Relaxed structures from a DFT study of MoO2F2 adsorbed on Mo(110) precovered with 10.7 NH per nm²

They can include metastable forms and reference structures, such as a clean host or a free molecule. Learned potentials proposed many of the starting structures, and made any amorphous part.

A slab (F2H12Mo65N12O2), relaxed in rev-vdW-DF2 with the first 32 atoms held:
93
Lattice="10.9074 0 0 -3.6358 10.2836 0 0 0 27.5" pbc="T T F"
Mo 0 0 6
Mo 2.727 0 6
Mo 5.454 0 6
Mo 8.181 0 6
Mo -0.909 2.571 6
Mo 1.818 2.571 6
Mo 4.545 2.571 6
Mo 7.272 2.571 6
Mo -1.818 5.142 6
Mo 0.909 5.142 6
Mo 3.636 5.142 6
Mo 6.363 5.142 6
Mo -2.727 7.713 6
Mo 0 7.713 6
Mo 2.727 7.713 6
Mo 5.454 7.713 6
Mo 0.909 1.285 8.226
Mo 3.636 1.285 8.226
Mo 6.363 1.285 8.226
Mo 9.089 1.285 8.226
Mo 0 3.856 8.226
Mo 2.727 3.856 8.226
Mo 5.454 3.856 8.226
Mo 8.181 3.856 8.226
Mo -0.909 6.427 8.226
Mo 1.818 6.427 8.226
Mo 4.545 6.427 8.226
Mo 7.272 6.427 8.226
Mo -1.818 8.998 8.226
Mo 0.909 8.998 8.226
Mo 3.636 8.998 8.226
Mo 6.363 8.998 8.226
Mo 2.814 0.016 10.45
Mo 8.255 0.002 10.435
Mo 7.278 2.561 10.447
Mo 0.047 7.701 10.448
Mo 5.471 7.697 10.436
Mo -3.55 10.282 10.421
Mo -0.907 2.575 10.469
Mo 1.83 2.577 10.451
Mo 4.545 2.576 10.481
Mo 3.585 5.136 10.456
Mo 6.322 5.144 10.479
Mo 9.042 5.144 10.476
Mo 0.861 5.151 10.483
Mo -2.674 7.676 10.493
Mo 2.754 7.676 10.478
Mo 1.902 10.281 10.458
Mo 6.795 9.023 12.635
Mo 1.065 1.194 12.725
Mo 9.226 1.202 12.745
Mo -0.148 3.716 12.67
Mo 5.312 3.759 12.698
Mo 4.281 6.342 12.734
Mo -1.311 9.006 12.677
Mo 1.365 9.008 12.692
Mo 4.082 9.021 12.666
Mo 6.511 1.234 12.776
Mo 3.798 1.254 12.785
Mo 8.03 3.776 12.767
Mo 2.562 3.86 12.781
Mo -1.288 6.306 12.804
Mo 1.433 6.327 12.795
Mo 6.941 6.376 12.772
N 2.775 7.723 13.691
N 5.497 7.767 13.745
N -2.707 7.865 13.689
N 0.033 7.685 13.791
N 1.175 2.817 13.923
N 2.4 0.297 13.993
N 5.121 0.305 14.021
N 7.849 0.296 14.017
N 10.585 0.294 13.978
N 6.624 2.888 13.995
N 9.404 2.874 13.97
O 3.92 2.999 14.093
N 8.206 5.337 14.066
O 2.084 5.147 14.508
H 2.822 7.678 14.721
H -2.713 7.801 14.716
H 0.043 7.732 14.821
H 5.423 7.767 14.772
H 1.226 2.878 14.947
Mo 3.919 4.914 14.894
H 2.434 0.318 15.018
H 5.131 0.32 15.048
H 7.882 0.293 15.043
H 10.631 0.274 15.003
H 9.48 2.841 14.993
H 6.548 2.96 15.017
H 8.18 5.251 15.09
F 3.966 6.536 15.969
F 5.336 4.315 16.064

A slab (F2H12Mo65N12O2), relaxed in rev-vdW-DF2 with the first 32 atoms held:
93
Lattice="10.9074 0 0 -3.6358 10.2836 0 0 0 27.5" pbc="T T F"
Mo 0 0 6
Mo 2.727 0 6
Mo 5.454 0 6
Mo 8.181 0 6
Mo -0.909 2.571 6
Mo 1.818 2.571 6
Mo 4.545 2.571 6
Mo 7.272 2.571 6
Mo -1.818 5.142 6
Mo 0.909 5.142 6
Mo 3.636 5.142 6
Mo 6.363 5.142 6
Mo -2.727 7.713 6
Mo 0 7.713 6
Mo 2.727 7.713 6
Mo 5.454 7.713 6
Mo 0.909 1.285 8.226
Mo 3.636 1.285 8.226
Mo 6.363 1.285 8.226
Mo 9.089 1.285 8.226
Mo 0 3.856 8.226
Mo 2.727 3.856 8.226
Mo 5.454 3.856 8.226
Mo 8.181 3.856 8.226
Mo -0.909 6.427 8.226
Mo 1.818 6.427 8.226
Mo 4.545 6.427 8.226
Mo 7.272 6.427 8.226
Mo -1.818 8.998 8.226
Mo 0.909 8.998 8.226
Mo 3.636 8.998 8.226
Mo 6.363 8.998 8.226
Mo 0.082 0.006 10.43
Mo 2.814 0.009 10.433
Mo 5.526 0.002 10.448
Mo 8.251 0.003 10.432
Mo -0.912 2.581 10.444
Mo 1.838 2.564 10.43
Mo 7.281 2.566 10.444
Mo 2.766 7.695 10.445
Mo 5.463 7.697 10.43
Mo 4.561 2.563 10.459
Mo 3.572 5.123 10.465
Mo 6.328 5.142 10.472
Mo 9.067 5.146 10.532
Mo 0.863 5.171 10.512
Mo -2.688 7.678 10.492
Mo 0.048 7.69 10.492
Mo 6.751 9.019 12.629
Mo 1.017 1.186 12.682
Mo 6.495 1.232 12.749
Mo 9.211 1.22 12.743
Mo -0.049 3.664 12.677
Mo 2.638 3.809 12.684
Mo 5.315 3.774 12.701
Mo 4.244 6.37 12.701
Mo -1.379 9.046 12.666
Mo 1.334 9.002 12.676
Mo 4.043 9.022 12.656
Mo 3.728 1.267 12.776
Mo 8.047 3.772 12.754
Mo 6.865 6.38 12.78
Mo 1.38 6.283 12.942
Mo -1.401 6.371 12.938
N 2.726 7.697 13.697
N 5.452 7.779 13.742
N -2.752 7.873 13.715
N -0.036 7.844 13.804
N -0.073 5.239 13.939
N 5.084 0.322 13.985
N 7.82 0.295 14.002
N 10.571 0.309 13.967
N 2.342 0.354 13.999
N 6.633 2.887 13.968
N 9.426 2.857 13.967
O 3.931 2.938 14.054
N 8.087 5.335 14.081
O 2.21 4.806 14.606
H 2.804 7.673 14.727
H 8.106 7.851 14.743
H 5.372 7.77 14.77
H -0.034 7.904 14.834
Mo 4.025 4.853 14.884
H 0.061 5.098 14.947
H 5.106 0.324 15.011
H 7.857 0.311 15.027
H 10.635 0.271 14.99
H 2.349 0.351 15.025
H 6.564 2.946 14.992
H 9.476 2.876 14.992
H 8.045 5.232 15.103
F 4.051 6.496 15.931
F 5.399 4.225 16.08

A slab (F2H12Mo65N12O2), relaxed in rev-vdW-DF2 with the first 32 atoms held:
93
Lattice="10.9074 0 0 -3.6358 10.2836 0 0 0 27.5" pbc="T T F"
Mo 0 0 6
Mo 2.727 0 6
Mo 5.454 0 6
Mo 8.181 0 6
Mo -0.909 2.571 6
Mo 1.818 2.571 6
Mo 4.545 2.571 6
Mo 7.272 2.571 6
Mo -1.818 5.142 6
Mo 0.909 5.142 6
Mo 3.636 5.142 6
Mo 6.363 5.142 6
Mo -2.727 7.713 6
Mo 0 7.713 6
Mo 2.727 7.713 6
Mo 5.454 7.713 6
Mo 0.909 1.285 8.226
Mo 3.636 1.285 8.226
Mo 6.363 1.285 8.226
Mo 9.089 1.285 8.226
Mo 0 3.856 8.226
Mo 2.727 3.856 8.226
Mo 5.454 3.856 8.226
Mo 8.181 3.856 8.226
Mo -0.909 6.427 8.226
Mo 1.818 6.427 8.226
Mo 4.545 6.427 8.226
Mo 7.272 6.427 8.226
Mo -1.818 8.998 8.226
Mo 0.909 8.998 8.226
Mo 3.636 8.998 8.226
Mo 6.363 8.998 8.226
Mo 0.073 0.005 10.405
Mo 8.249 0.006 10.436
Mo -0.909 2.567 10.439
Mo 2.774 7.694 10.446
Mo 5.458 7.713 10.399
Mo 1.824 2.573 10.461
Mo 4.55 2.566 10.493
Mo 7.279 2.572 10.459
Mo 3.59 5.143 10.467
Mo 6.332 5.146 10.464
Mo 9.073 5.128 10.463
Mo 0.881 5.164 10.541
Mo -2.696 7.679 10.46
Mo 0.059 7.677 10.472
Mo -0.827 10.269 10.489
Mo 1.89 10.281 10.461
Mo 7.01 6.465 12.645
Mo -1.496 8.963 12.642
Mo 6.756 9.096 12.613
Mo 1.066 1.212 12.737
Mo 9.227 1.255 12.745
Mo -0.1 3.702 12.746
Mo 5.323 3.796 12.742
Mo 4.356 6.384 12.681
Mo 1.341 8.986 12.679
Mo 4.069 9.035 12.655
Mo 3.793 1.212 12.792
Mo 6.509 1.242 12.765
Mo 2.644 3.774 12.788
Mo 8.05 3.813 12.752
Mo -1.208 6.285 12.778
Mo 1.442 6.258 12.977
N 2.777 7.702 13.689
N 5.589 7.775 13.723
N -0.101 7.85 13.775
N 2.379 0.237 13.966
N 5.122 0.283 14.011
N 7.844 0.31 14
N 10.57 0.31 13.986
N 1.244 2.797 13.976
N 6.665 2.904 13.983
N 9.379 2.883 14
N -0.001 5.256 14.033
N 8.194 5.525 13.996
O 3.976 2.917 14.123
O 2.434 5.069 14.55
H 2.881 7.677 14.717
H 5.499 7.743 14.749
H -0.095 7.868 14.804
Mo 4.223 4.853 14.928
H 2.44 0.217 14.99
H 5.148 0.291 15.037
H 7.898 0.31 15.025
H 10.613 0.299 15.011
H 1.354 2.846 14.996
H 6.644 2.936 15.009
H 9.412 2.872 15.026
H 8.175 5.454 15.02
H 0.068 5.2 15.055
F 4.336 6.531 15.923
F 5.581 4.239 16.147

A slab (F2H12Mo65N12O2), relaxed in rev-vdW-DF2 with the first 32 atoms held:
93
Lattice="10.9074 0 0 -3.6358 10.2836 0 0 0 27.5" pbc="T T F"
Mo 0 0 6
Mo 2.727 0 6
Mo 5.454 0 6
Mo 8.181 0 6
Mo -0.909 2.571 6
Mo 1.818 2.571 6
Mo 4.545 2.571 6
Mo 7.272 2.571 6
Mo -1.818 5.142 6
Mo 0.909 5.142 6
Mo 3.636 5.142 6
Mo 6.363 5.142 6
Mo -2.727 7.713 6
Mo 0 7.713 6
Mo 2.727 7.713 6
Mo 5.454 7.713 6
Mo 0.909 1.285 8.226
Mo 3.636 1.285 8.226
Mo 6.363 1.285 8.226
Mo 9.089 1.285 8.226
Mo 0 3.856 8.226
Mo 2.727 3.856 8.226
Mo 5.454 3.856 8.226
Mo 8.181 3.856 8.226
Mo -0.909 6.427 8.226
Mo 1.818 6.427 8.226
Mo 4.545 6.427 8.226
Mo 7.272 6.427 8.226
Mo -1.818 8.998 8.226
Mo 0.909 8.998 8.226
Mo 3.636 8.998 8.226
Mo 6.363 8.998 8.226
Mo 5.454 0.008 10.438
Mo 5.472 7.631 10.441
Mo -2.713 7.679 10.444
Mo -0.025 7.763 10.438
Mo 4.563 10.208 10.443
Mo 2.728 0.044 10.489
Mo 7.3 2.512 10.45
Mo -0.884 2.57 10.46
Mo 1.804 2.609 10.492
Mo 4.554 2.574 10.453
Mo -1.802 5.125 10.464
Mo 3.652 5.116 10.459
Mo 6.385 5.075 10.464
Mo 0.891 5.205 10.463
Mo 2.724 7.701 10.452
Mo -3.592 10.265 10.5
Mo 1.799 6.55 12.63
Mo 9.208 0.917 12.65
Mo 8.299 3.459 12.694
Mo 2.737 4.02 12.713
Mo 7.393 6.025 12.694
Mo -0.968 6.84 12.714
Mo 6.492 8.55 12.677
Mo 3.762 8.936 12.676
Mo 1.007 9.085 12.715
Mo 6.456 1.183 12.757
Mo 3.686 1.388 12.76
Mo 0.83 1.693 12.813
Mo 5.539 3.743 12.767
Mo -0.038 4.202 12.754
Mo 4.574 6.332 12.794
Mo -1.902 9.47 12.776
N -1.798 5.151 13.716
N 7.125 10.244 13.702
N 9.953 2.558 13.784
N -2.699 7.728 13.758
N 7.78 0.212 13.972
N 4.988 0.361 14.008
N 6.861 2.796 14.022
N 4.027 3.045 13.965
N 5.923 5.375 14.016
N 0.536 7.547 14.001
N 4.993 7.96 13.989
N 2.236 0.795 14.058
O 3.002 5.596 14.09
H -1.731 5.143 14.746
H 7.186 10.254 14.73
H 9.911 2.598 14.812
H -2.72 7.699 14.789
H 7.832 0.139 14.995
H 5.032 0.357 15.034
H 6.859 2.76 15.048
H 3.97 3.024 14.99
H 5.907 5.335 15.042
H 0.646 7.548 15.025
H 4.988 7.964 15.015
H 2.293 0.857 15.082
Mo 1.49 4.759 15.178
O 2.045 3.333 15.909
F -0.296 4.771 15.965
F 1.703 6.381 16.226

A slab (F2H12Mo65N12O2, net moment 0.5 μB), relaxed in rev-vdW-DF2 with the first 32 atoms held:
93
Lattice="10.9074 0 0 -3.6358 10.2836 0 0 0 27.5" pbc="T T F"
Mo 0 0 6
Mo 2.727 0 6
Mo 5.454 0 6
Mo 8.181 0 6
Mo -0.909 2.571 6
Mo 1.818 2.571 6
Mo 4.545 2.571 6
Mo 7.272 2.571 6
Mo -1.818 5.142 6
Mo 0.909 5.142 6
Mo 3.636 5.142 6
Mo 6.363 5.142 6
Mo -2.727 7.713 6
Mo 0 7.713 6
Mo 2.727 7.713 6
Mo 5.454 7.713 6
Mo 0.909 1.285 8.226
Mo 3.636 1.285 8.226
Mo 6.363 1.285 8.226
Mo 9.089 1.285 8.226
Mo 0 3.856 8.226
Mo 2.727 3.856 8.226
Mo 5.454 3.856 8.226
Mo 8.181 3.856 8.226
Mo -0.909 6.427 8.226
Mo 1.818 6.427 8.226
Mo 4.545 6.427 8.226
Mo 7.272 6.427 8.226
Mo -1.818 8.998 8.226
Mo 0.909 8.998 8.226
Mo 3.636 8.998 8.226
Mo 6.363 8.998 8.226
Mo 1.826 2.528 10.439
Mo 0.918 5.1 10.441
Mo 0.01 7.671 10.443
Mo -0.901 10.24 10.439
Mo 0.001 0.015 10.488
Mo 5.415 0.016 10.461
Mo 8.153 0.073 10.456
Mo -0.906 2.587 10.485
Mo 4.506 2.589 10.458
Mo 7.244 2.645 10.452
Mo -1.815 5.16 10.484
Mo 3.596 5.159 10.461
Mo 6.333 5.217 10.455
Mo -2.725 7.729 10.487
Mo 2.688 7.73 10.464
Mo 5.425 7.788 10.458
Mo 3.669 0.915 12.694
Mo 0.92 1.078 12.723
Mo 6.228 1.707 12.683
Mo 2.76 3.494 12.697
Mo 0.011 3.65 12.723
Mo 8.088 3.945 12.746
Mo 5.319 4.28 12.688
Mo 1.853 6.061 12.706
Mo -0.896 6.22 12.727
Mo 4.409 6.848 12.691
Mo 0.944 8.632 12.707
Mo -1.807 8.79 12.725
Mo 3.498 9.422 12.693
Mo 8.996 1.371 12.757
Mo 7.177 6.517 12.76
Mo 6.266 9.085 12.769
N 5.409 0.027 13.722
N 4.492 2.586 13.702
N 3.594 5.159 13.725
N 2.686 7.733 13.729
N -0.347 2.068 13.984
N 7.681 2.332 14
N -1.259 4.635 13.982
N 6.777 4.896 14.007
N -2.164 7.206 13.987
N 5.859 7.465 14.021
N -3.071 9.78 13.988
N 4.947 10.044 14.021
H 4.506 2.519 14.73
H 5.422 0.067 14.754
H 3.64 5.12 14.755
H 2.71 7.717 14.759
H -0.441 2.09 15.005
H 7.668 2.404 15.026
H -1.372 4.632 15.002
H 6.797 4.904 15.033
H -2.248 7.215 15.009
H 5.839 7.472 15.048
H -3.15 9.799 15.011
H 4.918 10.084 15.047
O 5.257 1.554 16.615
F 4.482 4.437 16.726
O 7.3 3.505 16.911
Mo 5.684 3.071 17.298
F 5.317 3.17 19.143

A slab (F2H12Mo65N12O2, net moment 0.6 μB), relaxed in rev-vdW-DF2 with the first 32 atoms held:
93
Lattice="10.9074 0 0 -3.6358 10.2836 0 0 0 25" pbc="T T F"
Mo 0 0 6
Mo 2.727 0 6
Mo 5.454 0 6
Mo 8.181 0 6
Mo -0.909 2.571 6
Mo 1.818 2.571 6
Mo 4.545 2.571 6
Mo 7.272 2.571 6
Mo -1.818 5.142 6
Mo 0.909 5.142 6
Mo 3.636 5.142 6
Mo 6.363 5.142 6
Mo -2.727 7.713 6
Mo 0 7.713 6
Mo 2.727 7.713 6
Mo 5.454 7.713 6
Mo 0.909 1.285 8.226
Mo 3.636 1.285 8.226
Mo 6.363 1.285 8.226
Mo 9.089 1.285 8.226
Mo 0 3.856 8.226
Mo 2.727 3.856 8.226
Mo 5.454 3.856 8.226
Mo 8.181 3.856 8.226
Mo -0.909 6.427 8.226
Mo 1.818 6.427 8.226
Mo 4.545 6.427 8.226
Mo 7.272 6.427 8.226
Mo -1.818 8.998 8.226
Mo 0.909 8.998 8.226
Mo 3.636 8.998 8.226
Mo 6.363 8.998 8.226
Mo 1.827 2.527 10.438
Mo 0.919 5.101 10.439
Mo -0.898 10.24 10.439
Mo 0.002 0.016 10.484
Mo 5.415 0.018 10.46
Mo 8.153 0.076 10.456
Mo -0.905 2.588 10.487
Mo 4.507 2.589 10.459
Mo 7.246 2.648 10.455
Mo -1.813 5.158 10.486
Mo 3.596 5.159 10.462
Mo 6.335 5.215 10.453
Mo -2.726 7.729 10.474
Mo 0.016 7.673 10.456
Mo 2.68 7.734 10.472
Mo 5.423 7.787 10.45
Mo 3.675 0.916 12.694
Mo 0.922 1.078 12.727
Mo 6.228 1.708 12.685
Mo 2.763 3.482 12.701
Mo 0.014 3.652 12.725
Mo 5.319 4.275 12.688
Mo 1.862 6.046 12.703
Mo -0.901 6.212 12.713
Mo 7.167 6.506 12.735
Mo 4.412 6.843 12.683
Mo -1.823 8.794 12.698
Mo 3.497 9.422 12.687
Mo 8.996 1.375 12.763
Mo 8.088 3.944 12.767
Mo 0.941 8.612 12.764
Mo 6.265 9.086 12.757
N 5.424 0.028 13.715
N 4.504 2.586 13.723
N 3.599 5.155 13.726
N 2.711 7.722 13.716
N -0.345 2.067 13.986
N 7.677 2.326 14.018
N -1.258 4.636 13.984
N 6.771 4.902 14.015
N -2.155 7.221 13.961
N 5.866 7.468 14.007
N -3.076 9.771 13.977
N 4.951 10.039 14.012
H 2.698 7.717 14.747
H 1.783 10.278 14.746
H 4.525 2.562 14.753
H 3.619 5.143 14.756
H -2.435 7.215 14.949
H -0.43 2.085 15.008
H 7.665 2.353 15.044
H -1.303 4.716 15.008
H 6.771 4.945 15.041
H 5.864 7.49 15.035
H -3.108 9.732 15.004
H 4.935 10.054 15.038
F 0.509 8.438 15.347
O -0.833 6.057 16.739
Mo -0.653 7.761 16.748
O -2.161 8.58 16.813
F 0.547 8.335 18.093

A slab (H12Mo64N12), relaxed in rev-vdW-DF2 with the first 32 atoms held:
88
Lattice="10.9074 0 0 -3.6358 10.2836 0 0 0 27.5" pbc="T T F"
Mo 0 0 6
Mo 2.727 0 6
Mo 5.454 0 6
Mo 8.181 0 6
Mo -0.909 2.571 6
Mo 1.818 2.571 6
Mo 4.545 2.571 6
Mo 7.272 2.571 6
Mo -1.818 5.142 6
Mo 0.909 5.142 6
Mo 3.636 5.142 6
Mo 6.363 5.142 6
Mo -2.727 7.713 6
Mo 0 7.713 6
Mo 2.727 7.713 6
Mo 5.454 7.713 6
Mo 0.909 1.285 8.226
Mo 3.636 1.285 8.226
Mo 6.363 1.285 8.226
Mo 9.089 1.285 8.226
Mo 0 3.856 8.226
Mo 2.727 3.856 8.226
Mo 5.454 3.856 8.226
Mo 8.181 3.856 8.226
Mo -0.909 6.427 8.226
Mo 1.818 6.427 8.226
Mo 4.545 6.427 8.226
Mo 7.272 6.427 8.226
Mo -1.818 8.998 8.226
Mo 0.909 8.998 8.226
Mo 3.636 8.998 8.226
Mo 6.363 8.998 8.226
Mo 0.079 0.001 10.444
Mo 2.802 0.011 10.434
Mo 7.292 2.551 10.441
Mo 3.585 5.149 10.413
Mo 0.045 7.693 10.44
Mo 1.899 10.276 10.449
Mo 8.249 0 10.456
Mo -0.902 2.573 10.487
Mo 1.836 2.588 10.472
Mo 4.562 2.575 10.457
Mo 0.86 5.135 10.458
Mo 6.313 5.123 10.493
Mo 9.041 5.139 10.497
Mo -2.696 7.667 10.5
Mo 2.758 7.689 10.463
Mo 5.465 7.693 10.457
Mo 5.259 3.842 12.608
Mo 3.74 1.179 12.69
Mo -0.097 3.747 12.726
Mo 2.635 3.759 12.674
Mo 1.416 6.324 12.705
Mo 4.202 6.349 12.711
Mo -1.343 8.988 12.652
Mo 1.362 8.995 12.69
Mo 4.059 9.03 12.696
Mo 6.758 9.044 12.668
Mo 1.036 1.198 12.76
Mo 9.209 1.237 12.773
Mo 6.454 1.285 12.765
Mo 8.035 3.784 12.776
Mo -1.326 6.286 12.823
Mo 6.902 6.394 12.774
N 2.746 7.644 13.727
N 0.022 7.675 13.743
N -2.729 7.871 13.699
N 5.457 7.719 13.769
N 2.392 0.29 13.985
N 5.071 0.327 13.988
N 7.798 0.334 14.016
N 10.555 0.309 14.026
N 1.307 2.913 13.986
N 9.413 2.91 14.002
N 6.513 2.967 13.976
N 8.158 5.345 14.08
H -2.721 7.816 14.727
H 0.051 7.729 14.773
H 2.715 7.664 14.758
H 5.406 7.76 14.798
H 2.464 0.268 15.009
H 5.051 0.328 15.014
H 7.831 0.337 15.043
H 1.324 2.837 15.009
H 9.471 2.877 15.026
H 6.491 2.992 15.001
H 10.58 0.29 15.053
H 8.169 5.244 15.104
